Calculated properties

Q: What does LAK on r2SCAN geometries give for an O atom (bonded to 3 In at 2.01 to 2.09 Å) in amorphous In2O3 (defect-free, quenched sample 3) (remark: such values missed their lab check; a learned potential made the glass)?
A: The C_Q(¹⁷O) is 4.46 MHz.

Q: What does harmonic transition-state theory on optB88-vdW//rev-vdW-DF2 give for the reaction SiH3* → SiH2* + H* on Si-terminated NiSi2(111) (remark: the same calculation in rev-vdW-DF2 missed its lab check on barriers)?
A: The decadic logarithm of the forward rate coefficient in s⁻¹ at 200 °C is 3.6, the decadic logarithm of the forward rate coefficient in s⁻¹ at 300 °C is 5.1, the decadic logarithm of the forward rate coefficient in s⁻¹ at 400 °C is 6.1 and the log₁₀(k_−1/s⁻¹), reverse step, per site with θ = 1 for each reacting adsorbate, T = 300 °C is 6.9.

Q: What does RPBE//rev-vdW-DF2 give for the surface reaction TiF* → Ti* + F* on the Si/Ti-terminated Ti₅Si₃(0001) surface (remark: this method puts whole depositions too far uphill; its magnetic state may differ from rev-vdW-DF2's; the program warned about an electronic state)?
A: The reaction energy E_rxn, non-interacting separate adsorbates is -0.15 eV.

Q: What does r2SCAN give for an O atom (bonded to 1 In, 2 Ga and 1 Zn; 2.77 Å from the defect) at an O vacancy holding one H (charge -1; as H on metal; the missing O was bonded to 1 In, 1 Ga and 2 Zn; nearest metals Zn at 1.7 Å, Zn at 1.8 Å, Ga at 1.8 Å, In at 2.6 Å and Zn at 3.3 Å) in a-InGaZnO₄ (cooling rate 270 K/ps) (remark: not checked against measurements; a learned potential made the glass; it may ionize in a larger cell; metals trap two of the electrons, and in HSE06 such forms are almost never as stable as charge +1; without the cell's charged background, about 0.2 eV higher per unit of positive charge; with the core hole its sign may differ)?
A: The initial-state contribution to the O 1s binding energy shift from the average over O atoms in the defect-free film is -0.01 eV and the initial-state contribution to the O 1s binding energy shift, referenced to the same atom with no defect present is -0.34 eV.

Task: estimate the HISS result for an O vacancy near the interface of Hf₀.₅Zr₀.₅O₂ on SiO₂ on Si(001) (2.3 Å into the amorphous SiO2 from interface 3, the second interface of SiO2 with Hf0.5Zr0.5O2, at a site bonded to 2 Si) (remark: one site in one model; a metastable level in HSE06; includes a wider rearrangement of the stack; not converged with the cell's size; the same calculation in HSE06 missed its lab check).
Answer: +2/+1 CTL with respect to the VBM of Si 1.20 eV

Q: What does r2SCAN give for Ti substituting for W at the (211) twin boundary in C11b WSi₂ (solute swapped for a W atom 1.6 Å from the plane of the boundary, one per 0.85 nm² of boundary area) (remark: not checked against measurements)?
A: The ΔE_seg from a substitutional site in bulk WSi₂ (negative = attractive) is -0.16 eV.

Q: What does HSE06 give for Mo:HfO₂, tetragonal P42/nmc, 12.5% cation-site substitution with 6.25% cation-site vacancies as charge compensation (zero stress, one Hf₂₆Mo₄O₆₄ special quasirandom structure (SQS)) (remark: not checked against measurements; the tetragonal cell is distorted, and is tetragonal only on average)?
A: The smallest of the three pseudocubic lattice parameters is 5.053 Å, the intermediate pseudocubic lattice constant is 5.076 Å and the longest pseudocubic lattice parameter is 5.288 Å.

Task: estimate the r2SCAN result for an interstitial Mg atom in amorphous hydrogenated silicon carbonitride, a-SiCN:H, containing 39 at.% H (q = +2, ensemble mean over amorphous models, lowest-energy site in each) (remark: the glass is a bond-switching model).
Answer: QTAIM charge of Mg 1.73 e and total magnetization 0 μB